Computed values

[PBE+U] Fe4ZnCdO8 (Pmmn): highest spin magnetic moment among all atomic sites = 4.280 μ_B
[PBE+U] FeBa2As2O8 (C2/m): highest spin magnetic moment among all atomic sites = 3.750 μ_B
[DFT (r2SCAN)] Na3NiP2O8 (C2/c): highest spin magnetic moment among all atomic sites = 1.510 μ_B
[WC] VTiHf2O8 (P2): highest spin magnetic moment among all atomic sites = 0.758 μ_B
[DFT-PBE] VOBrI, sheet: highest spin magnetic moment among all atomic sites = 1.068 μ_B
[DFT (r2SCAN)] MnCuAsO4 (Pnma): highest spin magnetic moment among all atomic sites = 4.550 μ_B
[HSEsol] Gd3CeO4 (Amm2), at 10 GPa: highest spin magnetic moment among all atomic sites = 7.024 μ_B
[DFT (r2SCAN)] VCdCu5O6 (Cc): highest spin magnetic moment among all atomic sites = 1.000 μ_B
[DFT (r2SCAN)] V4LuBa3O12 (R-3m): highest spin magnetic moment among all atomic sites = 1.600 μ_B
[DFT-PBEsol] NbDyO4 (I41/amd): highest spin magnetic moment among all atomic sites = 4.840 μ_B
[DFT (r2SCAN)] BiMn2Sb2O7 (Cmc21): highest spin magnetic moment among all atomic sites = 4.230 μ_B
[PBE+U] GaCrSr2O5 (Ima2): highest spin magnetic moment among all atomic sites = 2.900 μ_B